First-principles data

Nb3Mo2WC2N4 (Cm) was studied in r²SCAN, where its average distance from the W site to its 6 nearest neighbors equals 2.180 angstrom.